Simulation summary

| crystal | symmetry | system | method | remark | on-site magnetic moment of Pd in the +1 charge state, integrated over the PAW sphere [Bohr magnetons] |
|---|---|---|---|---|---|
| YAG (Y3Al5O12) | Ia-3d | interstitial Pd | DFT (r2SCAN) | the spin is unsure; a lower state may be missing | 0.67 |